DFT results

Compound & Symmetry & Case & Method & Remark & Ionization potential [eV] & observed \\
\hline
Bi2SSeTe & R3m & isolated sheet, 1 layer & PBEsol+D3(BJ) & doubtful & 5.7 & - \\
Al3P2As (100) surface & Pmn2_1 & 7.9 Å film & HSE06@PBE & - & 6.1 & - \\
Bi2Te2Se & R-3m & isolated sheet, 1 layer & PBE0@PBE & - & 6.0 & - \\
Ga3P2As (11-20) surface & P3m1 & 7.8 Å film & PBEsol & - & 5.2 & - \\
pyrite-type HAlO2 (001) surface & - & 4.8 Å film & HSE06@PBE & - & 8.1 & - \\
BaSrO4 & Pmn21 & (100) surface, 5.1 Å film & PBEsol & - & 3.4 & - \\
SrAlGeH & P3m1 & (11-20) surface, 4.2 Å film & PBE & - & 3.7 & - \\
ordered Sb2Se0.5Te2.5 & - & isolated sheet & HSE06@PBE & - & 5.0 & - \\
TiPBr & P3m1 & isolated sheet, 2 layers & r2SCAN+D3(BJ) & doubtful & 5.2 & - \\
ordered Sr0.5Ca0.5F2 (11-20) surface & R-3m & 7.9 Å film & PBEsol & - & 6.7 & - \\
stishovite (SiO2) & - & (100) surface plane, 6.4 Å film & r2SCAN+D3(BJ) & - & 9.2 & SiO2 (amorphous): ionisation energy 9.4 eV \\
ZrPI & P3m1 & sheet, 2 layers & PBE+D3(BJ) & doubtful & 6.4 & - \\